Simulation summary

Experimentally, InVO4 (phase not stated) has a density of 4.61 g/cm³ (crystalline phase). At the r²SCAN level, InVO4 in I41/amd shows a density of 5.20 g/cm³, an energy above competing phases of 61 meV/atom and a cohesive energy of 5.29 eV/atom.
At the evGW0 from r2SCAN level, ZnTiMoO6 in Pbcn shows a least direct gap by evGW0 of 4.26 eV.
According to Boltzmann equation in PET-MAD, on a structure that the potential relaxed and DFT didn't, PtS in P42/mmc (temperature: 300) has a mean lattice thermal conductivity at 300 K by the Boltzmann equation in a learned potential of 59.95 W/(m K), a lattice thermal conductivity in its best direction at 300 K by the Boltzmann equation in a learned potential of 62.73 W/(m K), a lattice thermal conductivity in its worst direction at 300 K by the Boltzmann equation in a learned potential of 54.39 W/(m K), a ratio of the best direction's lattice thermal conductivity to the worst's at 300 K by the Boltzmann equation in a learned potential of 1.15, a mean lattice thermal conductivity with one isotope of each element at 300 K by the Boltzmann equation in a learned potential of 62.23 W/(m K) and a mean width of the phonons, as a share of their frequency, at 300 K by the Boltzmann equation in a learned potential of 0.30 %.
At the r2SCAN+rVV10 level, a (001)-oriented surface of Pd2Pt intermetallic in C2/m, monoclinic shows a surface energy of 2.0 J/m².